Computed values

Q: What does r²SCAN on r²SCAN+rVV10 geometries give for an S atom (bonded to O and Si of the surface) of adsorbed atomic S on OH-terminated α-cristobalite SiO₂(101) bearing 4.9 single Si–OH groups per square nanometer (surface coverage 0.61 nm⁻²) (remark: at best metastable, as a reacted form is lower; a bond of the surface opens)?
A: The Q_Bader of S (ground state) is -0.11 e, the S Bader charge (core-hole state, incl. hole charge) is 0.19 e and the extra electrons in the adsorbate's Bader volumes with the core hole relative to the ground state (overestimate of charge transfer) is 0.70.